{"formula": "amorphous In-Ga-Zn oxide (In:Ga:Zn = 2:3:1)", "case": "Ga atom (bonded to 4 O at 1.83 to 1.95 Å), defect-free, quenched sample 6", "xc": "HSE06 on r²SCAN geometries", "remark": "such values missed their lab check; a learned potential made the glass", "gallium-71 quadrupolar coupling C_Q [MHz]": 21.2}
{"formula": "amorphous mixed oxide of indium, gallium and zinc in the atomic proportions 2:1:3", "case": "Ga atom (bonded to 4 O at 1.79 to 1.88 Å), pristine structure from quench run 3", "xc": "HSE06 on r²SCAN geometries", "remark": "such values missed their lab check; a learned potential made the glass", "gallium-71 quadrupolar coupling C_Q [MHz]": -13.4}
{"formula": "In-Ga-O in the amorphous phase (In:Ga at. ratio 2:1)", "case": "Ga atom (bonded to 5 O at 1.86 to 2.01 Å), pristine structure from quench run 8", "xc": "HSE06 on r²SCAN geometries", "remark": "such values missed their lab check; a learned potential made the glass", "gallium-71 quadrupolar coupling C_Q [MHz]": -10.0}
{"formula": "Ga-Zn-O in the amorphous phase (Ga:Zn at. ratio 1:1)", "case": "Ga atom (bonded to 5 O; 3.31 Å from the defect) at interstitial H (charge -1; as a hydroxyl; nearest metals Zn at 2.3 Å, Zn at 2.5 Å, Zn at 2.6 Å, Zn at 2.6 Å and Ga at 2.8 Å)", "xc": "LAK on r²SCAN geometries", "remark": "such values missed their lab check; a learned potential made the glass; metals trap two of the electrons", "gallium-71 quadrupolar coupling C_Q [MHz]": 10.8}
{"formula": "In-Ga-O in the amorphous phase (In:Ga at. ratio 1:5)", "case": "Ga atom (bonded to 4 O; 3.07 Å from the defect) at an O vacancy holding one H (charge +1; as H on metal; the missing O was bonded to 3 Ga; nearest metals Ga at 1.9 Å, Ga at 2.1 Å, Ga at 2.4 Å, Ga at 3.4 Å and Ga at 3.6 Å)", "xc": "HSE06 on r²SCAN geometries", "remark": "such values missed their lab check; a learned potential made the glass; includes a lasting rearrangement of the glass; the sign means little, as η is near 1", "gallium-71 quadrupolar coupling C_Q [MHz]": 11.7}
{"formula": "amorphous mixed oxide of indium, gallium and zinc in the atomic proportions 1:2:1", "case": "Ga atom (bonded to 4 O; 3.89 Å from the defect) at interstitial H (charge -1; as H on metal; nearest metals Ga at 1.6 Å, Zn at 2.1 Å, In at 2.8 Å, Zn at 3.0 Å and Zn at 3.2 Å)", "xc": "HSE06 on r²SCAN geometries", "remark": "such values missed their lab check; a learned potential made the glass; usually not the lowest form at this charge", "gallium-71 quadrupolar coupling C_Q [MHz]": -20.4}
{"formula": "amorphous InGaZnO4 quenched at 3 K/ps", "case": "Ga atom (bonded to 4 O; 3.09 Å from the defect) at an O vacancy holding one H (charge -1; as H on metal; the missing O was bonded to 2 In and 1 Zn; nearest metals In at 1.8 Å, In at 1.9 Å, Zn at 2.2 Å, Ga at 3.3 Å and Zn at 3.5 Å)", "xc": "r²SCAN", "remark": "such values missed their lab check; a learned potential made the glass; it may ionize in a larger cell; metals trap two of the electrons, and in HSE06 such forms are almost never as stable as charge +1", "gallium-71 quadrupolar coupling C_Q [MHz]": 15.9, "quadrupole asymmetry parameter η": 0.67}
{"formula": "amorphous In-Ga-Zn oxide (In:Ga:Zn = 1:4:1)", "case": "Ga atom (bonded to 4 O; 3.41 Å from the defect) at an O vacancy holding one H (charge -1; as H on metal; the missing O was bonded to 1 In, 1 Ga and 1 Zn; nearest metals Zn at 2.2 Å, Ga at 2.2 Å, In at 2.5 Å, Ga at 2.8 Å and Zn at 3.1 Å)", "xc": "r²SCAN", "remark": "such values missed their lab check; a learned potential made the glass; it may ionize in a larger cell; metals trap two of the electrons, and in HSE06 such forms are almost never as stable as charge +1", "gallium-71 quadrupolar coupling C_Q [MHz]": -16.5, "quadrupole asymmetry parameter η": 0.41}
{"formula": "In-Ga-O in the amorphous phase (In:Ga at. ratio 3:1)", "case": "Ga atom (bonded to 4 O; 2.95 Å from the defect) at an O vacancy (charge +2; the missing O was bonded to 3 In; nearest metals In at 2.4 Å, In at 2.6 Å, In at 2.8 Å, In at 2.8 Å and Ga at 2.9 Å)", "xc": "HSE06 on r²SCAN geometries", "remark": "such values missed their lab check; a learned potential made the glass", "gallium-71 quadrupolar coupling C_Q [MHz]": 8.3}
{"formula": "amorphous mixed oxide of indium, gallium and zinc in the atomic proportions 1:3:6", "case": "Ga atom (bonded to 4 O; 2.53 Å from the defect) at interstitial H (charge -1; as H on metal; nearest metals Zn at 1.6 Å, Zn at 1.8 Å, Ga at 2.5 Å, Zn at 3.1 Å and Zn at 3.3 Å)", "xc": "LAK on r²SCAN geometries", "remark": "such values missed their lab check; a learned potential made the glass; usually not the lowest form at this charge", "gallium-71 quadrupolar coupling C_Q [MHz]": -21.4}
{"formula": "amorphous In-Ga-Zn oxide (In:Ga:Zn = 2:1:2)", "case": "Ga atom (bonded to 4 O; 3.50 Å from the defect) at interstitial H (charge -1; as a hydroxyl; nearest metals Zn at 2.3 Å, Zn at 2.4 Å, In at 2.4 Å, Zn at 2.5 Å and Ga at 3.3 Å)", "xc": "LAK on r²SCAN geometries", "remark": "such values missed their lab check; a learned potential made the glass; it may ionize in a larger cell; metals trap two of the electrons, and in HSE06 such forms are almost never as stable as charge +1", "gallium-71 quadrupolar coupling C_Q [MHz]": -11.2}
{"formula": "amorphous mixed oxide of indium, gallium and zinc in the atomic proportions 3:1:2", "case": "Ga atom (bonded to 4 O; 3.07 Å from the defect) at an O vacancy holding two H (charge 0; as two H on metals; the missing O was bonded to 2 In, 1 Ga and 1 Zn; nearest metals In at 2.0 Å, In at 2.2 Å, Ga at 2.3 Å, Zn at 2.8 Å and Ga at 3.3 Å)", "xc": "LAK on r²SCAN geometries", "remark": "such values missed their lab check; a learned potential made the glass; includes a lasting rearrangement of the glass", "gallium-71 quadrupolar coupling C_Q [MHz]": 22.7}